When TaIr3Mg2 intermetallic (P4/mmm) (under an applied pressure of 5 GPa) is calculated with PBEsol, the electronic DOS in a window of about ±0.2 eV centered on the Fermi energy is 0.379 states/eV per atom, the C11 is 203.1 GPa, the C12 is 227.8 GPa, the C13 is 156.2 GPa, the C33 is 309.6 GPa and the C44 is 106.6 GPa.
When V3Ta2Al intermetallic (P4/mmm) is calculated with HSE06, the formation energy is -0.09 eV per atom.